DFT results

| compound | symmetry | system | theory | remark | result |
|---|---|---|---|---|---|
| ordered RhCd0.5Hg1.5 | #65 | +3% uniaxial strain along [010], other dimensions held | PET-OMat-S (machine-learned potential) | - | lowest ω_opt(Γ) (< 0 if imaginary) 42.52 1/cm |
| Ge1 Ir3 La2 | #166 | - | vdW-DF-cx | - | density of states N(E) averaged over approximately EF ± 0.2 eV 0.600 states/eV per atom |
| Ag1 Mg1 Zn2 | #123 | on the lattice of MgPdZn2 | vdW-DF-cx | without LO-TO splitting | maximum zone-center phonon frequency (no LO-TO splitting) 328 1/cm |
| N4 Nb1 Ti1 W2 | #25 | - | MACE-MPA-0 (machine-learned potential) | - | lowest ω_opt(Γ) (< 0 if imaginary) 93.76 1/cm |